First-principles data

formula; symmetry; theory; formation energy [eV atom⁻¹]
AlGaV3; C2/m, #12; r²SCAN; -0.26
DyYO2(CN2); P3m1; r²SCAN; -2.42
Ag3Zn2; C2/m; r²SCAN; -0.03
BRuV; P-62m, #189; r²SCAN; -0.52
AgAl2CrIr2Ti2; P-4m2, #115; r²SCAN; -0.65
AuNaO; I4/mmm, #139; r²SCAN; -0.94
Au4BiPd4; I4/mmm, #139; r²SCAN; -0.12
ErI6Tl3; C2, #5; r²SCAN+rVV10; -1.04